First-principles data

crystal	system	theory	remark	relaxation contribution to the Zn 2p3/2 chemical shift with respect to the substrate peak [eV]
hydroxylated w-ZnO(0001) with a bridging OH coverage of 5.6 nm⁻²	surface Zn atom (bonded to 4 O; 1.3 Å below the adsorbate-free surface's top heavy atom; one of 2 alike) beside the adsorbed product of the step O-H* + ZnMe2 → O-ZnMe* + CH4, θ = 0.92 nm⁻²	r2SCAN ΔSCF on r2SCAN+rVV10 geometries	its lab check passed, but had no case like this; the slab has an unscreened polarization field; the product may have lower forms	0.10